Calculated properties

GaAs, vacant As site neighboring a B-on-Ga substitution (VAs–BGa), charge 0, spin 1/2, about Cs symmetry, nucleus: Ga with 4 As at 2.45 to 2.47 Å, 3.63 Å from the atom with the most spin, mean of 3 alike
functional: HSE06
remark: this charge is never the stable one; the isotropic part lacks core polarization
isotropic hf interaction constant a of ⁶⁹Ga: 324 MHz
dipolar hyperfine coupling T(⁶⁹Ga) (A∥ = A_iso + 2T): 8.13 MHz

zinc-blende GaP in F-43m, Si on Ga's site next to a vacancy of P, charge +1, spin 1/2, about Cs symmetry, nucleus: Ga with 4 P at 2.36 to 2.37 Å, 7.66 Å from the atom with the most spin, mean of 2 alike
functional: r²SCAN on HSE06 geometries
remark: this charge is never the stable one; the isotropic part lacks core polarization; in a test radical the isotropic part was over 25% off the all-electron value
isotropic hf interaction constant a of ⁶⁹Ga: 35.9 MHz
dipolar hyperfine coupling T(⁶⁹Ga) (A∥ = A_iso + 2T): 2.82 MHz

beta-Ga2O3, Si-on-Ga substitution neighboring a Be-on-Ga substitution (SiGa–BeGa), charge +1, spin 1/2, on the Ga site with 4 O at a mean 1.84 Å and the Ga site with 4 O at a mean 1.84 Å, about Cs symmetry, nucleus: Ga with 6 O at 1.90 to 2.06 Å, 2.06 Å from the atom with the most spin, mean of 2 alike
functional: DD-PBE0 on HSE06 geometries
remark: the isotropic part lacks core polarization
isotropic hf interaction constant a of ⁶⁹Ga: -56.2 MHz
dipolar hyperfine coupling T(⁶⁹Ga) (A∥ = A_iso + 2T): -0.92 MHz

GaN, N self-interstitial neighboring a Mn-on-Ga substitution (N_i–Mn_Ga), charge -1, spin 2, about Cs symmetry, nucleus: Ga with 4 N at 1.91 to 1.97 Å, 3.26 Å from the atom with the most spin
functional: DD-PBE0 on HSE06 geometries
remark: the isotropic part lacks core polarization
isotropic hf interaction constant a of ⁶⁹Ga: 7.85 MHz
dipolar hyperfine coupling T(⁶⁹Ga) (A∥ = A_iso + 2T): 0.70 MHz